Relaxed structures from a DFT study of Cu substituting for Co at the coincidence interface of Si-terminated CoSi2(111) with Si-terminated 3C-SiC(111)

They can include metastable forms and reference structures, such as a clean host or a free molecule. Learned potentials proposed many of the starting structures, and made any amorphous part.

A slab (C52Co35CuSi124, net moment 12.7 μB), relaxed in r2SCAN with the first 53 atoms held:
212
Lattice="11.2757 0 0 -5.6379 9.765 0 0 0 33.52" pbc="T T F"
Si 0.004 0 13.895
Si 6.061 1.487 14.012
Si 0.769 2.977 14.017
Si 3.901 3.776 14.012
Si 6.963 4.503 14.012
Si -1.332 5.278 14.03
Si 1.738 5.97 14.03
Si -3.438 7.615 14.017
Si -0.395 8.283 14.03
Si 2.681 8.939 14.017
Si 2.999 0.852 14.07
Si 9.044 2.168 14.07
Si 4.882 6.745 14.07
C 9.593 0.386 14.632
C 1.181 1.268 14.632
C -0.994 3.494 14.591
C 2.13 4.197 14.561
C -3.062 5.826 14.561
C 3.115 7.154 14.591
C 6.151 8.112 14.632
C -2.11 8.883 14.591
C 0.944 9.508 14.561
C 4.352 2.074 14.696
C 7.309 2.729 14.696
C 5.264 4.963 14.696
C 0.004 6.51 14.671
Si 5.642 3.255 16.244
Si 0.004 0 16.348
Si -1.45 3.329 16.417
Si 2.08 3.745 16.365
Si -3.429 6.095 16.365
Si 3.485 6.842 16.417
Si -2.024 9.36 16.417
Si 1.361 9.69 16.365
Si 0.004 6.51 16.596
Co 0.56 2.131 16.913
Co 3.724 2.077 16.869
Co 7.621 2.183 16.869
Co 5.58 5.505 16.869
Co -4.067 8.218 16.913
Co 3.518 9.182 16.913
Co -1.726 5.23 17.536
Co 1.977 5.653 17.536
Co -0.24 8.648 17.536
Si 2.005 0.775 17.835
Si 9.608 1.346 17.835
Si 5.312 7.645 17.835
Si 5.624 1.184 17.851
Si 0.259 4.25 17.872
Si 3.857 4.306 17.851
Si 7.444 4.276 17.851
Si -2.081 7.419 17.872
Si 1.834 7.861 17.872
Si 0.004 0 6.5
Si 3.041 0.754 6.5
Si 6.074 1.503 6.508
Si 9.109 2.253 6.5
Si 0.873 3.009 6.5
Si 3.908 3.757 6.508
Si 6.944 4.505 6.508
Si -1.298 5.259 6.495
Si 1.739 6.008 6.495
Si 4.776 6.759 6.5
Si -3.462 7.508 6.5
Si -0.428 8.263 6.495
Si 2.601 9.013 6.5
C 9.542 0.498 7.092
C 1.304 1.256 7.092
C 4.339 2.004 7.105
C 7.377 2.752 7.105
C -0.865 3.507 7.09
C 2.173 4.26 7.101
C 5.21 5.009 7.105
C -3.029 5.756 7.101
C 0.004 6.51 7.089
C 3.039 7.259 7.09
C 6.079 8.011 7.092
C -2.162 8.764 7.09
C 0.868 9.514 7.101
Si 9.54 0.494 8.995
Si 1.302 1.26 8.995
Si 4.336 2.006 9.008
Si 7.377 2.749 9.008
Si -0.865 3.507 8.993
Si 2.172 4.265 9.005
Si 5.213 5.011 9.008
Si -3.024 5.755 9.005
Si 0.004 6.51 8.994
Si 3.039 7.259 8.993
Si 6.084 8.011 8.995
Si -2.162 8.764 8.993
Si 0.865 9.51 9.005
C 4.766 0.251 9.621
C 7.804 0.991 9.616
C -0.442 1.755 9.595
C 2.599 2.515 9.616
C 5.642 3.255 9.615
C 8.682 3.999 9.621
C 0.433 4.761 9.608
C 3.478 5.516 9.621
C 6.522 6.26 9.616
C -1.726 7.013 9.608
C 1.304 7.757 9.608
C 4.345 8.502 9.595
C -3.891 9.273 9.595
Si 4.756 0.255 11.525
Si 7.802 0.972 11.515
Si -0.453 1.754 11.487
Si 2.584 2.527 11.515
Si 5.642 3.255 11.508
Si 8.683 3.988 11.525
Si 0.426 4.761 11.507
Si 3.487 5.523 11.525
Si 6.54 6.268 11.515
Si -1.722 7.02 11.507
Si 1.308 7.75 11.507
Si 4.352 8.493 11.487
Si -3.887 9.284 11.487
C 0.004 0 12.039
C 3.019 0.794 12.144
C 6.059 1.499 12.122
C 9.085 2.214 12.144
C 0.829 3.007 12.112
C 3.913 3.772 12.122
C 6.954 4.494 12.122
C -1.302 5.266 12.129
C 1.734 6.001 12.129
C 4.822 6.758 12.144
C -3.442 7.547 12.112
C -0.421 8.263 12.13
C 2.625 8.976 12.112
Si 0.164 2.137 19.315
Si 3.755 2.137 19.296
Si 7.548 2.179 19.303
Si 5.612 5.445 19.303
Si -3.862 8.556 19.315
Si 3.704 8.83 19.316
Si 1.867 5.361 19.685
Si -1.934 5.461 19.686
Si 0.052 8.7 19.686
Co 1.945 0.96 20.084
Co 5.677 1.134 20.123
Co 9.476 1.199 20.084
Co 3.78 4.278 20.122
Co 7.444 4.344 20.133
Co 1.935 7.579 20.149
Co 5.5 7.604 20.084
Co -0.043 4.291 20.153
Co -1.9 7.653 20.16
Si 0.003 0 20.919
Si 7.59 0.062 20.939
Si 1.898 3.158 20.95
Si 7.423 6.539 20.941
Si 3.808 0.04 21.014
Si 5.632 3.251 20.992
Si 9.33 3.278 21.001
Si 3.768 6.444 20.995
Si -0.004 6.506 21.008
Si 1.89 1.052 22.433
Si 9.42 1.102 22.444
Si 5.613 7.6 22.443
Si 5.656 1.095 22.467
Si 0.001 4.322 22.494
Si 3.764 4.323 22.464
Si 7.493 4.336 22.486
Si -1.883 7.612 22.499
Si 1.894 7.592 22.485
Co 0.008 -0.001 23.219
Co 7.536 0.005 23.216
Co 1.885 3.226 23.233
Co 7.503 6.522 23.214
Co 3.78 0.017 23.282
Co 5.627 3.246 23.282
Co 9.384 3.262 23.255
Co 0.003 6.507 23.251
Co 3.758 6.485 23.255
Si -0.014 2.166 24.04
Si 3.756 2.168 24.035
Si -3.755 8.679 24.041
Si 3.767 8.669 24.021
Si 7.529 2.165 24.052
Si -1.885 5.436 24.054
Si 1.87 5.414 24.056
Si 5.644 5.433 24.052
Si 0.022 8.669 24.06
Si 1.854 3.26 25.538
Si 0.008 6.507 25.549
Si 3.757 6.506 25.547
Si 7.513 6.512 25.535
Si 1.888 9.762 25.53
Si 5.637 9.76 25.53
Si 5.663 3.267 25.573
Si 9.397 3.251 25.555
Si -1.872 9.731 25.566
Co 0.01 2.173 26.33
Co 7.512 2.173 26.342
Co -1.883 5.428 26.342
Co 1.878 5.398 26.349
Co 5.649 5.414 26.342
Co -3.748 8.676 26.331
Co 3.763 8.678 26.297
Co 0.003 8.678 26.354
Cu 3.757 2.168 26.535
Si 9.402 1.08 26.974
Si -0.024 4.346 27.003
Si 7.54 4.348 27.002
Si -1.873 7.574 27.004
Si 1.891 7.584 26.986
Si 5.639 7.594 26.974
Si 1.772 1.014 27.082
Si 5.752 1.017 27.094
Si 3.767 4.465 27.096
